Computed values

crystal, symmetry, case, functional, remark, result
Cu3In, I4/mmm, "(100) slab, thickness t = 5.7 Å", BEEF-vdW, doubtful, electronic DOS in a window of about ±0.2 eV centered on the Fermi energy 0.333 states/eV per atom
CoV, Pm-3m, -, WC, -, electronic DOS in a window of about ±0.2 eV centered on the Fermi energy 1.050 states/eV per atom; mean Fermi velocity ⟨v_F⟩ 2.582 10⁵ m/s; spin polarization P close to the Fermi level 71.16 %; maximum spin magnetic moment on a single atom 1.216 Bohr magnetons
Ti3W4, Fmm2, "(100) surface, 7.9 Å film", HISS, -, electronic DOS in a window of about ±0.2 eV centered on the Fermi energy 0.677 states/eV per atom
Pt2PdIn4, -, "(10-11) film, slab thickness of about 7 Å, indexed in the ordered cell, In atoms nearest the surface replaced with Mg", DFT-PBEsol, doubtful, electronic DOS in a window of about ±0.2 eV centered on the Fermi energy 0.405 states/eV per atom
Pd3In, P63/mmc, "(0001) slab, thickness t = 15.9 Å", DFT (r2SCAN), doubtful, electronic DOS in a window of about ±0.2 eV centered on the Fermi energy 0.639 states/eV per atom
MgIrAgIn, F-43m, -, OFR2, -, electronic DOS in a window of about ±0.2 eV centered on the Fermi energy 0.399 states/eV per atom; mean Fermi velocity ⟨v_F⟩ 7.933 10⁵ m/s
Au5Cu6Zn, Immm, "(001) slab, thickness t = 11.8 Å", DFT (r2SCAN), doubtful, electronic DOS in a window of about ±0.2 eV centered on the Fermi energy 0.328 states/eV per atom
SrZnSn2, P21/m, "(010) slab, thickness t = 9.0 Å", r2SCAN+SOC, doubtful, electronic DOS in a window of about ±0.2 eV centered on the Fermi energy 0.308 states/eV per atom
EuAu2Ge2, I4/mmm, "(100) surface, 8.8 Å film", HISS, doubtful, electronic DOS in a window of about ±0.2 eV centered on the Fermi energy 0.311 states/eV per atom
PtCu2, I41/amd, "(001) slab, thickness t = 22.3 Å", vdW-DF3-opt2, -, electronic DOS in a window of about ±0.2 eV centered on the Fermi energy 0.492 states/eV per atom
CaLa2Zn, P4mm, "(110) slab, thickness t = 5.2 Å", DFT-PBEsol, -, electronic DOS in a window of about ±0.2 eV centered on the Fermi energy 1.416 states/eV per atom
ScPt2Zn2Ga2, R-3m, "(0001) slab, thickness t = 20.7 Å", DFT (LDA), -, electronic DOS in a window of about ±0.2 eV centered on the Fermi energy 0.453 states/eV per atom